First-principles data

When FeY<sub>4</sub>Ge<sub>8</sub> (Pmm2) is calculated with r2SCAN, the calculated band gap E<sub>g</sub> is 0.00 eV.